Computed values

r2SCAN ΔSCF gives Br on O's site in monoclinic HfO2 in P21/c (charge -1, on the O site with 3 Hf at 2.04 to 2.14 Å, atom: Hf with 6 O at 2.12 to 2.32 Å and 1 Br at 2.49 Å, 2.5 Å from the defect) (remark: such values missed their lab check, which had only other elements; the frozen core may make Hf's shifts 10 to 20% too large) a core-level Hf 4f binding-energy shift (relative to the perfect crystal) of -2.14 eV, an initial-state part of the Hf 4f shift (relative to the perfect crystal) of -1.09 eV and a final-state (screening) part of the Hf 4f shift (relative to the perfect crystal) of -1.05 eV. r2SCAN meta-GGA gives Si solute at the Σ7(321)[1̄11] STGB of fcc Cu (energetically preferred site, 0.96 nm² of boundary area per solute atom) a shortest Si-Cu distance from the solute of 2.28 Å, a Bader charge of the Si solute of 0.20 e and a Voronoi volume of the Si solute of 11.0 Å³. rev-vdW-DF2//r2SCAN+rVV10 predicts that the removal of one surface atom as WF5(g) on (2×1) O/W(110) surface (1/2 ML O in 3-fold hollows) with an additional 21.2 adsorbed F per nm² (surface area of 1.13 nm² per cell) (remark: not checked against measurements; a rebuilt layer, which a real surface needn't reach; an upper bound) has a removal energy (at the easiest site found, with any ligands taken from the surface) of 2.35 eV. r2SCAN meta-GGA gives a Ga atom (bonded to 5 O; to 6 O without the defect; 2.11 Å from the defect) at an O vacancy holding one H (charge +1; as H on metal; the missing O was bonded to 3 In and 1 Ga; nearest metals In at 2.0 Å, In at 2.1 Å, Ga at 2.1 Å, In at 2.7 Å and Ga at 3.7 Å) in amorphous In-Ga oxide (In:Ga = 3:1) (remark: such values missed their lab check; a learned potential made the glass) a quadrupole coupling C_Q of ⁷¹Ga of 13.9 MHz and a field-gradient asymmetry η of 0.87. r2SCAN meta-GGA gives a Ti interstitial (Tiᵢ) in hafnium diboride in #191 (remark: not checked against measurements; may not be converged with the cell's size; it pushes an atom of B off its site) a solution energy (against bulk Ti) of 12.42 eV. LAK on r2SCAN geometries gives an O atom (bonded to 3 In and 1 Zn; 3.97 Å from the defect) at an O vacancy holding one H (charge -1; as H on metal; the missing O was bonded to 3 In; nearest metals In at 1.7 Å, In at 1.9 Å, In at 2.2 Å, In at 3.3 Å and In at 3.7 Å) in amorphous InZnO_x (In/Zn = 2/1) (remark: such values missed their lab check; a learned potential made the glass; it may ionize in a larger cell; metals trap two of the electrons, and in HSE06 such forms are almost never as stable as charge +1; the sign means little, as η is near 1) a quadrupole coupling C_Q of ¹⁷O of -3.27 MHz. TASK predicts that N on O's site near the interface of amorphous Al2O3 on amorphous InGa3Zn2O8 (1.8 Å into the amorphous Al2O3 from interface 1, at a site bonded to 2 Al + 1 Ga) (remark: one site in one model; the glass itself may hold the carrier; includes a wider rearrangement of the stack; the same calculation in HSE06 missed its lab check) has a transition level above valence band of amorphous InGa3Zn2O8 (+2/+1) of 0.58 eV. ωB97M-V/SMD//B3LYP-D4 predicts that the first intermediate in the aqueous cleavage of the Si-Si bond of Si(SiH3)(OH)2-SiH3 (a cluster model of silicon) by F⁻ (no further explicit waters, etchant at 1 mol/L, associative path; at this point: adduct) has a Si-Si Wiberg bond order (bond to the leaving group) of 0.85, an intrinsic atomic orbital charge on the central Si of 1.27 e, an intrinsic atomic orbital charge on the leaving Si of 0.24 e and a Si-F Wiberg bond order (new bond) of 0.41. DFT (PBEsol) predicts that an NbOI2-type monolayer of TiOCl2 (in a form that is antipolar, with alternate rows of cells reversed, on the polar form's lattice) (remark: not checked against measurements) has an energy relative to the polar form of 0.8 meV per 8-atom cell. DD-RSH-CAM predicts that a Sr atom occupying a Nb lattice site (Sr_Nb) in B-niobium(V) oxide has a distance from the Sr atom to its nearest neighbour, O (charge +3) of 2.32 Å, a displacement of the Sr atom from the lattice site (charge +3) of 0.35 Å, a distance from the Sr atom to its nearest neighbour, O (charge +1) of 2.33 Å, a displacement of the Sr atom from the lattice site (charge +1) of 0.42 Å, a distance from the Sr atom to its nearest neighbour, O (charge 0) of 2.32 Å and a displacement of the Sr atom from the lattice site (charge 0) of 0.33 Å. r2SCAN+rVV10 gives the band of the wag of NH2 bonded to Ga (4 modes per cell) at the reacting site before the step N-H* + HfCl4 → N-HfCl3* + HCl on saturated GaN(101̄0) with one Ga–NH₂ bond per topmost Ga and one N–H bond per topmost N (in-plane cell area of 1.0 nm²) a harmonic wavenumber of the band's lowest mode of 691 cm-1 and a harmonic wavenumber of the band's highest mode of 706 cm-1. r2SCAN+rVV10 predicts that the reaction SiH2Cl2(g) + Cl* → H* + SiHCl3(g) (exchange with a surface group; the two bonds swap partners) at a surface Sn atom next to Ge on Ge(001)-2x1:Cl (A = 2.56 nm² per surface cell) (remark: not checked against measurements) has an adsorption energy before reaction (negative if bound) of -0.27 eV, a reaction energy (from the separated reactants to the separated products) of -0.15 eV, a reaction energy (from the separated reactants to the adsorbed products, before desorption) of -0.46 eV and a desorption energy of the gaseous product of 0.32 eV. r2SCAN with semicore states gives a Ga atom (bonded to 4 O at 1.82 to 1.90 Å) in amorphous indium gallium zinc oxide with an atomic ratio of In:Ga:Zn = 1:3:6 (quenched structure 8, no defects) (remark: such values missed their lab check; a learned potential made the glass) a quadrupole coupling C_Q of ⁷¹Ga of 11.9 MHz. DFT-LDA predicts that Ca-doped polar orthorhombic Hf₀.₇₅Zr₀.₂₅O₂ (Pca2₁) with Ca on 6.25% of cation sites and charge-compensating vacancies on 3.12% of O sites (at zero stress, single quasirandom Hf₂₃Zr₇Ca₂O₆₂ supercell without domain walls, tensor axes: 1 long axis, 3 along P (P = 0 in fluorite)) (remark: not checked against measurements) has a piezoelectric constant d33 of -2.5 pm/V, a piezoelectric constant d31 of 0.4 pm/V, a piezoelectric constant d32 of -3.0 pm/V, a piezoelectric constant d15 of -0.8 pm/V, a piezoelectric constant d24 of 7.5 pm/V and a piezoelectric constant d33,f of a clamped film (along c) of -3.41 pm/V. DFT-LDA gives polar orthorhombic (Pca21) Hf0.5Zr0.5O2 with Se on 6.25% of the anion sites (stress-free, one quasi-random Hf16Zr16O60Se4 cell) (remark: not checked against measurements) a mean optical permittivity of 6.11. r2SCAN on HSE06 geometries predicts that an Y atom occupying an Al lattice site neighboring a Mg atom occupying an Al lattice site (Y_Al–Mg_Al) in corundum (aluminum oxide) (q = +2, S = 3/2, approximately C1 symmetry) has a net spin on all the Al atoms of -0.06 electrons, a net spin on all the Mg atoms of 0.00 electrons, a net spin on all the O atoms of 3.04 electrons and a net spin on all the Y atoms of 0.02 electrons.